DFT results

| Crystal | Symmetry | Case | Method | Remark | Highest zone-center phonon [cm-1] |
|---|---|---|---|---|---|
| Pd3In | Pm-3m, no. 221 | -0.8% uniaxial strain along [110] | DFT (r2SCAN) | without LO-TO splitting | 198 |